First-principles data

When the Ga_Si defect (site 2 of 6) in SiGe in Cm (1-in-18 replacement) is calculated with DFT-LDA, the computed gap between filled and empty levels is 0.000 eV.
When the Te_Br defect (next to 2 Cd) in CdMgBr2I2 in Pmm2 (25% Te doping) is calculated with PBE0@PBE, the computed gap between filled and empty levels is 1.974 eV, the net spin moment of the cell is 1 μB and the largest spin moment on one atom is 0.350 μB.
When the Hg_Ga defect (site 2 of 8) in Ga4Se3S in P3m1 (12.5% Hg doping) is calculated with r2SCAN+D3(BJ), the computed gap between filled and empty levels is 0.000 eV.
We ran DFT (PBEsol) on In5AlN6 in P3m1 and found that its computed gap between filled and empty levels is 0.041 eV.
When the Vac_Si[0] defect (next to 4 Si) in SnSi7 in P-43m (supercell size: 32 atoms) is calculated with DFT (r2SCAN), the computed gap between filled and empty levels is 0.000 eV.
We ran hybrid DFT (HSE06) on the N_O defect (2-fold site) in zinc tungstate in P2/c (1-in-16 replacement) and found that its computed gap between filled and empty levels is 1.869 eV, its net spin moment of the cell is 1 μB and its largest spin moment on one atom is 0.573 μB.
We ran PBE0 on a neutral Mg vacancy in cubic perovskite RbMgF3 in Pm-3m (40-atom cell) and found that its computed gap between filled and empty levels is 0.000 eV, its net spin moment of the cell is 2 μB and its largest spin moment on one atom is 0.229 μB.
We ran DFT-LDA on the Se_N defect (site 4 of 4) in ScInN2 in P2/m (16.7% Se doping) and found that its computed gap between filled and empty levels is 0.000 eV.
When scandium nitride in I4/mmm (-3% biaxial strain in the (001) plane) is calculated with DFT (PBEsol), the computed gap between filled and empty levels is 0.000 eV.
When N substituting for S (site 3 of 3) in W2S3Se in P3m1 (1 in 12) is calculated with optB88-vdW, the computed gap between filled and empty levels is 0.000 eV.
When the Vac_Si[0] defect in Ge3Si in R-3m (supercell size: 32 atoms) is calculated with DFT (PBE), the computed gap between filled and empty levels is 0.000 eV.
When hexagonal tungsten disilicide in P6_222 is calculated with r2SCAN+rVV10, the computed gap between filled and empty levels is 0.124 eV.
When zinc metastannate in P2/c is calculated with RPBE, the computed gap between filled and empty levels is 0.000 eV.
When the Vac_In[0] defect (site 4 of 5) in In5PAs4 in Cm (supercell size: 30 atoms) is calculated with DFT (PBEsol) (remark: doubtful: the moment doesn't fit the electron count, so bands are partly filled on this k-mesh), the computed gap between filled and empty levels is 0.000 eV.
We ran PBE0 on a neutral In vacancy (site 1 of 2) in ScIn2GaN4 in P3m1 (32-atom cell) and found that its computed gap between filled and empty levels is 0.983 eV, its net spin moment of the cell is 3 μB and its largest spin moment on one atom is 0.583 μB.
We ran DFT (PBEsol) on P substituting for O (next to 1 Ge and 2 Sn) in SnGeO4 in Cmmm (1 in 16) and found that its computed gap between filled and empty levels is 0.062 eV.
We ran hybrid DFT (HSE06) on N substituting for O (site 1 of 3) in MgSc2GeO6 in P21/c (1 in 24) and found that its computed gap between filled and empty levels is 2.974 eV, its net spin moment of the cell is 1 μB and its largest spin moment on one atom is 0.612 μB.
We ran hybrid DFT (HSE06) on a neutral As interstitial in Al5PAs4 in P1 (30-atom cell) and found that its computed gap between filled and empty levels is 0.734 eV, its net spin moment of the cell is 1 μB and its largest spin moment on one atom is 0.301 μB.
When GeSb2Se2Te2 in R3m is calculated with rVV10, the computed gap between filled and empty levels is 0.156 eV.
We ran r2SCAN+rVV10 on N substituting for C in C in Fmmm (1 in 48) and found that its computed gap between filled and empty levels is 0.000 eV.
When the S_As defect (4-fold site) in In2Ga4N3As3 in Cm (16.7% S doping) is calculated with DFT-LDA, the computed gap between filled and empty levels is 0.000 eV.
We ran hybrid DFT (HSE06) on the N_P defect (next to 4 In) in In3Al3P2Sb4 in P3m1 (1-in-6 replacement) (remark: doubtful: the step to a band edge, which was taken from another method's bands, may not hold here) and found that its computed gap between filled and empty levels is 0.000 eV.
When the Vac_Sb[0] defect (site 2 of 2) in In5P3Sb2 in Cm (supercell size: 30 atoms) is calculated with DFT (r2SCAN), the computed gap between filled and empty levels is 0.000 eV.
When a neutral As vacancy (site 1 of 6) in In2GaAs3 in Cm (36-atom cell) is calculated with r2SCAN+rVV10, the computed gap between filled and empty levels is 0.000 eV.
We ran DFT (r2SCAN) on the Vac_P[0] defect (site 3 of 3) in GaAlPAs in Pmm2 (supercell size: 24 atoms) and found that its computed gap between filled and empty levels is 0.000 eV.
When the Si_P defect (site 3 of 6) in TaNbP2 in Imm2 (16.7% Si doping) is calculated with DFT (PBE), the computed gap between filled and empty levels is 0.000 eV.
We ran RPBE on Li4Mg2SiSn in Cmm2 and found that its computed gap between filled and empty levels is 0.038 eV.
When In2PAs in I-42d is calculated with PBEsol+D3(BJ), the computed gap between filled and empty levels is 0.082 eV.
When Sn2Sb2Te5 in Cm is calculated with rSCAN, the computed gap between filled and empty levels is 0.000 eV.
We ran r2SCAN+D4 on InGa5As2Sb4 in P3m1 and found that its computed gap between filled and empty levels is 0.000 eV.
We ran hybrid DFT (HSE06) on the C_N defect (site 2 of 6) in GaAl5N6 in Cm (1-in-18 replacement) (remark: doubtful) and found that its computed gap between filled and empty levels is 1.433 eV.
We ran PBE0 on the Sn_Mo defect (site 1 of 2) in MoSSe in P-1 (1-in-8 replacement) and found that its computed gap between filled and empty levels is 0.993 eV.